Simulation summary

crystal & symmetry & theory & result \\
\hline
Rb₂AuH & Cmcm, #63 & r2SCAN+rVV10 & electron occupation of the 4p subshell per rubidium atom 6.0; occupied Rb 4p band centre relative to the VBM -11.89 eV; electron occupation of the 5d subshell per gold atom 9.9; occupied Au 5d band centre relative to the VBM -3.17 eV; electron occupation of the 1s subshell per hydrogen atom 1.6; occupied H 1s band centre relative to the VBM -1.84 eV \\
SrLa₃Co₈P₈ & P4/mmm, #123 & DFT (r2SCAN) & elastic tensor component C11 230 GPa; elastic tensor component C12 35.3 GPa; elastic tensor component C13 92.5 GPa; elastic tensor component C33 122 GPa; elastic tensor component C44 64.7 GPa; elastic tensor component C66 72.6 GPa \\
La₃Al₄Ge₂ & C2/m, #12 & DFT (r2SCAN) & interband part of Im ε(ω) at a photon energy of 3 eV 16; interband part of Im ε(ω) at a photon energy of 5 eV 8.5 \\
KSm(SO₄)₂·H₂O & P2₁/c, #14 & DFT (r2SCAN) & V/N 13 A^3/atom \\
Pd₅AuBi₂ & Pmma, #51 & DFT (r2SCAN) & average interband ε₂ between 800 and 2500 nm 36 \\
TaNb₆W & P4/mmm, #123 & DFT (r2SCAN) & Ta 5d PDOS at EF (states/eV/Ta atom) 1.15; Nb 4d PDOS at EF (states/eV/Nb atom) 1.05; W 5d PDOS at EF (states/eV/W atom) 0.79 \\
Ni₅PdS₈ & F-43m, #216 & DFT (r2SCAN) & reflection dip wavelength λ_dip 480 nm; reflectance at the dip minimum 42 % \\
ScZr₂In & I4/mmm, #139 & DFT (r2SCAN) & log-log slope of magnetic moment versus volume 1.09; inverse volume compressibility 87.1 GPa \\
Pd₄CuAg₄ & I4/mmm, #139 & DFT (r2SCAN) & maximum ρλ over the transport axes 12.7 ×10⁻¹⁶ Ω m² \\
vanadium aluminum carbide & R-3m, #166 & DFT (r2SCAN) & magnetization M 0.0 μB/atom \\
Rb₃Y(IO₃)₆ & P-1, #2 & DFT (r2SCAN) & hull distance 0.0 meV per atom; energy of cohesion 3.36 eV/atom; crystal density 4.60 g cm⁻³; energy of formation including the spin-orbit interaction -1.022 eV/atom \\
Rb₂TaSBr₅ & I4mm, #107 & r2SCAN+rVV10 & hull distance 0.0 meV per atom; energy of cohesion 3.79 eV/atom; crystal density 4.64 g cm⁻³; energy of formation including the spin-orbit interaction -1.515 eV/atom \\
Cd₂Pd₃O₈ & R-3m, #166 & DFT (r2SCAN) & dNN(Pd–O) 2.01 Å; dNN(Cd–O) 2.23 Å \\
SrMn₂As₂ & I4/mmm, #139 & r2SCAN shifted to the HSE06 gap & ordinary index no at 589 nm (E ⊥ c) 3.61; index of refraction along c at a wavelength of 589 nm 4.01 \\
Ho₃CuSnS₇ & P6₃, #173 & DFT (r2SCAN) & basal-plane hole effective mass 1.0 m_e; c-axis hole mass mh,c 2.7 m_e \\
YbCoIn5 & P4/mmm & DFT (r2SCAN) & magnetization M 0.0 μB/atom \\